Calculated properties

At the r2SCAN level, Ga2PtFe (space group #4) shows an E_form of -0.34 eV per atom.

According to HSE06, Cu2Mg2Sr2BaAs2P2 (space group #147) has an E_form of -0.97 eV per atom.

According to r2SCAN, K2Si3O7 (space group #36) has an E_form of -2.78 eV per atom.

At the LDA level, Ga2NiCoTh (space group #129) shows an E_form of -0.57 eV per atom.

According to r2SCAN+rVV10, Bi3Zr2Li (space group #115) has an E_form of -0.38 eV per atom.

According to r2SCAN, Cu2Mg10Zn13Te24 (space group Pm) has an E_form of -0.71 eV per atom.

At the r2SCAN level, Na3V5O14 (space group P1) shows an E_form of -2.47 eV per atom.

According to r2SCAN, KNa11Rh6F36 (space group P321) has an E_form of -2.37 eV per atom.

At the rev-vdW-DF2 level, tetragonal NbO5P shows an E_form of -2.59 eV per atom.

At the r2SCAN level, Mn6Fe2NbN9 (space group C2/m) shows an E_form of -0.50 eV per atom.

According to PBEsol, Nb2MnO3 (space group #123) has an E_form of -1.89 eV per atom.

At the r2SCAN level, CsTh6Al9Si7As2 (space group P-6m2) shows an E_form of -0.54 eV per atom.